Computed values

SevenNet-0 (machine-learned potential) gives monoclinic Ca5N2SSe [Cm] an energy of mixing from Ca5N2Se2 and Ca5N2S2 in the C2/m structure of 1.398 meV/atom.
HSE06 hybrid DFT gives Ga substituting for Co in V6MnCo [P4/mmm] (1 in 4) a substitution energy of -0.41 eV.
DFT (PBEsol) predicts that the neutral O self-interstitial (O(i)) in B-O5Ta2 (28-atom supercell, Ta-rich conditions) has a formation energy of 5.63 eV.
DFT (PBEsol) predicts that a (100)-oriented orthorhombic GeNi4Si surface [Pmn21] (film thickness 7.5 Å) has a calculated band gap of 0.00 eV.
r2SCAN+D3(BJ)+SOC predicts that a nanosheet of monoclinic Se2Te [C2] (thickness of 3 layers) (remark: doubtful) has an electron effective mass of 0.56 m_e.
DFT (PBEsol) predicts that a (110)-oriented slab of Ba2NaO6Ru (thickness of about 12 Å, with substitution of the outermost O by S) has a density of states within about 0.2 eV of the Fermi level of 0.507 states/eV per atom, a spin polarisation near the Fermi level of 85.14 % and a largest spin moment on one atom of 1.132 μB.
rMS-RPBEl gives the (11-20) surface of YScAu2Ge2 [P3m1] (6.5 Å film) a density of states within about 0.2 eV of the Fermi level of 0.433 states/eV per atom.
r2SCAN meta-GGA gives a neutral Sb vacancy (V(Sb)) in tetragonal Ni9Sb2Si [P4/mmm] (supercell of 48 atoms) a mean outward shift of the defect site's first shell of neighbours of -0.061 Å and a largest shift of a host atom of 0.074 Å.